AlPO4 [I-4]; GGA-PBEsol; D_calc 2.138 g/cc; mean nearest-neighbor separation 1.568 Å; unit-cell parameter a 5.054 Å; unit-cell edge length c 7.418 Å; minimum distance from Al to any other atom 1.743 Å; vs expt.: AlPO4 (phase not stated): density = 2566 kg/m³, or 2.566 g/cm³ (298 K)
La3AlO6 [Pm]; r²SCAN; D_calc 6.105 g/cc; mean nearest-neighbor separation 2.110 Å; unit-cell parameter a 6.227 Å; lattice parameter b 3.860 Å; unit-cell edge length c 6.227 Å; angle between the a and c axes of the conventional cell 101.2 °
CSi3O8 [Cmmm]; GGA-PBE; D_calc 3.995 g/cc; mean nearest-neighbor separation 1.689 Å; unit-cell parameter a 5.973 Å; lattice parameter b 6.029 Å; unit-cell edge length c 5.176 Å; average nearest-neighbor distance at the 6-coordinate C site 1.704 Å
SrMg2In [P4/mmm]; GGA-PBEsol; D_calc 3.675 g/cc; mean nearest-neighbor separation 3.192 Å; unit-cell parameter a 3.908 Å; unit-cell edge length c 7.429 Å; average nearest-neighbor distance at the 8-coordinate In site 3.154 Å
magnesite (magnesium carbonate); r²SCAN; D_calc 3.018 g/cc; mean nearest-neighbor separation 1.448 Å; unit-cell parameter a 4.636 Å; unit-cell edge length c 14.95 Å; average nearest-neighbor distance at the 6-coordinate Mg site 2.100 Å; vs expt.: density = 3.037 g/cm³ (298 K), a = 4.633, c = 15.013 Å (magnesite, single crystal, natural crystal)
Sr3ZrOsO7 [I4mm]; GGA-PBEsol; D_calc 6.579 g/cc; mean nearest-neighbor separation 2.141 Å; unit-cell parameter a 4.000 Å; unit-cell edge length c 20.70 Å; average nearest-neighbor distance at the 6-coordinate Os site 2.004 Å
ScCu2AlO4 [P-3m1]; GGA-PBE; D_calc 4.687 g/cc; mean nearest-neighbor separation 1.900 Å; unit-cell parameter a 3.063 Å; unit-cell edge length c 11.47 Å; average nearest-neighbor distance at the 6-coordinate Al site 1.994 Å
ordered Sc0.5Ga0.25Al0.25N [Pmm2]; GGA-PBE; D_calc 4.172 g/cc; mean nearest-neighbor separation 2.006 Å; unit-cell parameter a 3.473 Å; lattice parameter b 4.465 Å; unit-cell edge length c 6.227 Å; average nearest-neighbor distance at the 5-coordinate Sc site 2.163 Å
ScGaO3 [C2/c]; GGA-PBEsol; D_calc 4.328 g/cc; mean nearest-neighbor separation 1.866 Å; unit-cell parameter a 9.634 Å; lattice parameter b 5.968 Å; unit-cell edge length c 9.716 Å; angle between the a and c axes of the conventional cell 116.6 °
Ag (elemental silver) [Im-3m]; GGA-PBEsol; D_calc 10.70 g/cc; mean nearest-neighbor separation 2.791 Å; unit-cell parameter a 3.223 Å; minimum distance from Ag to any other atom 2.791 Å; vs expt.: Ag (Fm-3m): density = 10.49 g/cm³ (at STP)
Na3CoO3 [I-43m], -0.75% strain applied along the [001] axis; GGA-PBE; D_calc 2.643 g/cc; mean nearest-neighbor separation 2.029 Å; minimum first-shell distance around Co 1.785 Å; longest Co bond length in the first coordination shell 1.787 Å; mean strain normal to the load axis 0.224 %
TiWCo2 [P4/mmm]; GGA-PBEsol; D_calc 11.52 g/cc; mean nearest-neighbor separation 2.562 Å; unit-cell parameter a 2.700 Å; unit-cell edge length c 6.909 Å; average nearest-neighbor distance at the 13-coordinate Co site 2.675 Å